Computed values

When MgRh2Ga in Fm-3m is calculated with PBEsol, the energy of formation is -0.67 eV/atom.
When defect chalcopyrite HgAl2Se4 is calculated with an independent-particle absorption spectrum (r²SCAN+rVV10, shifted to HSE06's gap), the birefringence at 589 nm is 0.085, the refractive index at 589 nm is 2.74 and the computed height of the onset of absorption above the band gap is 0.04 eV.
We ran r2SCAN on SrCuSeF in P4/nmm, no. 129 (remark: without LO-TO splitting) and found that its top optical phonon is 305 cm-1.
When Sr3Sc2O5Cl2 in I4/mmm, no. 139 is calculated with r2SCAN, the electronic permittivity is 3.64, the lowest optical vibration at Γ is 5 cm⁻¹, the highest vibration at Γ, with the longitudinal shift is 816 cm⁻¹ and the lowest polar vibration is 5 cm⁻¹.
We ran rev-vdW-DF2 on PdSiSe3 in C2/m, no. 12 and found that its volume is 23.9 Å³/atom.
When tristrontium aluminate (Sr3Al2O6) in I4/mmm, no. 139 is calculated with r²SCAN with independent particles and HSE06's gap, at 589 nm, the birefringence at 589 nm, if that lies below the direct gap is 0.026 and the refractive index at 589 nm, if that lies below the direct gap is 1.82.
When BaPd2As2 in C2/m, no. 12 is calculated with r²SCAN+rVV10, the energy of formation is -0.84 eV/atom.
We ran r²SCAN+rVV10 on silicon(II) chloride (SiCl2) in Cmcm, no. 63 and found that its computed least direct gap is 2.20 eV.